First-principles data

TaVO5 in P21/m, (010) surface, 3.7 Å film
functional: LDA
theoretical smallest direct gap: 1.804 eV

MoSeTe3W in Pm, free-standing 2D crystal, thickness 1 layer
functional: PBE0@PBE
theoretical smallest direct gap: 2.293 eV